Crystal  Space group  Case  experiment  Method  Calculated band gap [eV]
NiNb₂O₆  P-42₁m  -  NiNb2O6 (columbite-type orthorhombic, Pbcn): band gap = 2.2 eV  HSE06  4.0
Cu₂VTe₃Se  Cm  -  -  rev-vdW-DF2  0.0
MgNi2O4  Cmcm  on the lattice of MgTi2O4  -  HSE06  0.0
VCuAl  P4/nmm  (100) plane strained biaxially by -1.5%, remaining dimensions unchanged  -  r2SCAN  0.0